At the r2SCAN level, Nb3IrPt2 (space group P4/mmm) shows an average Bader charge of Nb of 1.16 e, an average Bader charge of Ir of -1.22 e and an average Bader charge of Pt of -1.12 e. At the r2SCAN level, ZrNbW (space group Imma) shows a shear elastic modulus of 58.8 GPa, a Young's modulus of 159 GPa, a Poisson's coefficient ν of 0.35, a volumetric mass density of 10.6 g/cm^3, a B of 180 GPa and a universal elastic anisotropy (AU) of 0.10. At the r2SCAN+rVV10 level, Ca5PuTe6 (space group C2/m) shows an average Bader charge of Ca of 1.46 e, an average Bader charge of Pu of 1.42 e and an average Bader charge of Te of -1.46 e. According to r2SCAN, NiPt2Sn8 (space group P-1) has a NN Ni–Sn separation of 2.51 Å and a NN Pt–Sn separation of 2.69 Å. At the r2SCAN+rVV10 level, Ba4RhNBr2 (space group P2/m) shows an atomic volume of 31.4 Å³ per atom. According to r2SCAN+rVV10, Na2(HPO3F)2·5H2O (space group C2/c) has a single-crystal elastic constant C46 of -2.0 GPa. At the r2SCAN level, YbPd5Al2 (space group I4/mmm) shows a ΔHf of -0.90 eV/atom. At the r2SCAN level, magnesium tetraphosphide (MgP4) (space group P2_1/c) shows an electron effective mass m* along a direction tilted 27° from the reciprocal axis a* of 0.28 m_e, an electron effective mass at 27° from the c axis of 0.70 m_e and a b-axis electron effective mass of 0.92 m_e.